First-principles data

AlNbO<sub>4</sub> (aluminum orthoniobate) (P2/c), (001) facet, 9.7 Å film
functional: DFT (r2SCAN)
γ<sub>surf</sub>: 1.5 J/m^2